insertion of GeH(SiH3) into the H3Si–GeH3 bond by OrbMol (a learned potential, on PBE0 structures) -> insertion barrier height 3.44 kJ mol⁻¹, net energy change from reactants to products -197.20 kJ mol⁻¹, ΔEST of the inserting species 61.32 kJ mol⁻¹
a (11-23) grain boundary in Ru, second form, with its roomy atom taken out by r2SCAN (VASP, on a learned potential's structure, cutoff ev: 450, mesh ang: 32, semicore: True) -> energy of segregation per defect -0.461 eV, EGB 3.45 J m⁻²
O_ads on (111)-oriented Th by r2SCAN (VASP, four layers) -> adsorption energy E_ads of O at 1/4 monolayer -5.56 eV, ΔWF at 1/4 ML coverage -0.04 eV, perpendicular O vibrational frequency at 1/4 ML 363 cm-1
CH2O leaving F(H3C)(H3SiO)Si-OCH2F by MP2 (Psi4) -> ΔE‡ 1.506 eV, energy of reaction 0.010 eV
a Σ11(113) grain boundary in Ir with N in hole 1, in a 2-fold cell by r2SCAN meta-GGA -> energy of segregation per defect 0.476 eV, EGB 0.906 J m⁻², grain-boundary free volume 0.341 angstrom, specific resistance 0.3516 fΩ m²
substitutional selenium impurity at the amorphous-Ti0.50Si0.50-on-Si contact (sample 14, atomic plane 2, Si site 2, first shell of 2 Ti and 3 Si) by PET-MAD (a learned potential, unrelaxed) -> ΔE_seg (bulk reference) -0.698 eV
oxygen adlayer on a Cu(111) slab strained by +7.5% by PET-MAD (a learned potential) -> adsorption energy E_ads of O at 1/4 monolayer -3.05 eV, incremental adsorption energy of O from 1/4 to 1/2 ML coverage -2.04 eV, differential O adsorption energy from 1/2 to 1 ML -0.37 eV, perpendicular O vibrational frequency at 1/4 ML 372 cm-1
Sn replacing Ge in layer 2 at an amorphous Ti0.33(Si,Ge)0.67 contact to Si0.5Ge0.5 (sample 4, site 4, nearest neighbours: 1 Ti, 3 Ge, 1 Si) by a tunnelling model on r2SCAN (VASP, relaxed) -> log10 of the specific contact resistivity in Ω·cm² -9.16
B impurity occupying Si site 3 in the amorphous Ti0.50Si0.50 contact film on Si (sample 10, neighbouring atoms: 4 Ti and 1 Si) by PET-MAD (a learned potential, unrelaxed) -> ΔE_seg (bulk reference) -0.102 eV
Al for Si in plane 2 (site 3, with 1 Ti and 4 Si as neighbours) at a contact of amorphous Ti0.62Si0.38 on Si, sample 1 by r2SCAN (VASP, relaxed, force limit: 0.01) -> ΔE_seg (bulk reference) -1.07 eV, electron barrier height shift 0.240 eV, volume expansion caused by the dopant 3.50 Å3
C diffusion along Si⁴⁺–O–Si⁴⁺ in a-SiO2 (model C, site 10, ∠Si–O–Si = 125°) by PET-MAD (a learned potential) -> defect formation energy E_form, taking the atom in crystalline silicon as the reference 4.81 eV, E_mig 0.649 eV
germanium migrating across Si–O–Si bridge no. 28 (150°) via Si(I)–Se–Si(IV), with Se in place of O, in model A of the (110) silicon/SiO2 interface strained by +4.0% by r2SCAN (VASP, on a learned potential's structure, spin orbit: False) -> E_final − E_initial for the jump -0.0989 eV, E_mig 0.698 eV
boron hopping along O-Si⁴⁺-O at the -3.0%-strained Si(111)/SiO2 interface (model A, around site 5, Si-O-Si bond angles of 124° and 117°) by PET-MAD (a learned potential) -> defect formation energy E_form, taking the atom in crystalline silicon as the reference 2.30 eV, E_final − E_initial for the jump -0.446 eV
Σ = 3 (112) molybdenum grain boundary decorated with oxygen at both interstitial void 2 and the compressed substitutional site in a cell enlarged 2-fold by r2SCAN (CP2K, on a learned potential's structure) -> specific resistance 0.7977 fΩ m²
oxygen diffusion via Si⁰–Si²⁺–O in Si(001)/SiO2 interface model B (entry 39, d(Si–Si) = 2.33 Å, ∠Si–O–Si = 147°) by PET-MAD (a learned potential) -> E_final − E_initial for the jump 5.59 eV, E_mig 5.59 eV
substitutional arsenic impurity at the amorphous-Ti0.50Si0.50-on-Si contact (sample 14, atomic plane 1, Si site 3, first shell of 4 Ti and 2 Si) by r2SCAN (our DFT code, unrelaxed) -> ΔE_seg (bulk reference) -0.807 eV, electron barrier height shift -0.0497 eV